Calculated properties

Cr3CN (#63)
functional: PBEsol
energy of formation: -0.40 eV per atom

TaNb2Si2 (P4/mbm)
functional: HSE06
remark: doubtful: it includes the strain energy of another functional's geometry
energy of formation: -0.77 eV per atom